Calculations on Al2Fe3Si3O12 garnet with GGA-PBE yield a magnetization M of 0.2 Bohr magnetons per atom. With r2SCAN0, we obtain for orthorhombic Cr2SiO4 (space group #70) (remark: in its own antiferromagnetic order) a magnetization M of 0.0 Bohr magnetons per atom. With LDA, we obtain for orthorhombic FeLa4Sb2S10 (space group #57) (remark: in its own antiferromagnetic order) a magnetization M of 0.0 Bohr magnetons per atom. With LDA, we obtain for CrB (space group Cmcm) a magnetization M of 0.0 Bohr magnetons per atom. With vdW-DF2, we obtain for Mo3Sb7 (space group Im-3m) a magnetization M of 0.0 Bohr magnetons per atom. Calculations on Th3Si2 (space group P4/mbm) with GGA-PBE yield a magnetization M of 0.0 Bohr magnetons per atom. Calculations on monoclinic WO2 (space group #14) with r2SCAN+rVV10 yield a magnetization M of 0.0 Bohr magnetons per atom. Calculations on AlV4S8 (space group F-43m) with r2SCANh yield a magnetization M of 0.5 Bohr magnetons per atom. Calculations on CeRu2Si2 (space group I4/mmm) with PBE+D3 (remark: in its own antiferromagnetic order) yield a magnetization M of 0.0 Bohr magnetons per atom. With PBE+U, we obtain for monoclinic Mn3Sm2Sb4S12 (space group #12) (remark: in its own antiferromagnetic order; 4f moments left out) a magnetization M of 0.0 Bohr magnetons per atom. With revPBE, we obtain for calcite-type FeBO3 (remark: in its own antiferromagnetic order) a magnetization M of 0.0 Bohr magnetons per atom. Calculations on rock-salt VN with HSE06+D3 (remark: in its own antiferromagnetic order) yield a magnetization M of 0.0 Bohr magnetons per atom. With r2SCAN0, we obtain for cubic CoRbF3 (space group #221) (remark: in its own antiferromagnetic order) a magnetization M of 0.0 Bohr magnetons per atom. With HSE06+D3, we obtain for CoFe2O4 (space group Imma) (remark: D3 may have made this false) a magnetization M of 0.4 Bohr magnetons per atom. When CoFe2O4 (inverse spinel, Fd-3m) is measured, the saturation moment per atom is 0.529 μB (extrapolated to 0 K). With LAK, we obtain for tetragonal Ti2Na2As2O (space group #139) (remark: in its own antiferromagnetic order) a magnetization M of 0.0 Bohr magnetons per atom. Calculations on rock-salt GdAs with LAK (remark: in its own antiferromagnetic order) yield a magnetization M of 0.0 Bohr magnetons per atom.